DFT results

As<sub>2</sub>Te<sub>2</sub>O<sub>9</sub> (No. 9) was studied in r2SCAN, where its powder d equals 2.63 pm/V, its largest d with pump and harmonic polarised alike equals 4.70 pm/V and its Miller ratio equals 0.101 pm/V. SrY4Si3O13 (P63) was studied in r2SCAN, where its powder d equals 0.12 pm/V, its largest d with pump and harmonic polarised alike equals 0.13 pm/V and its Miller ratio equals 0.009 pm/V.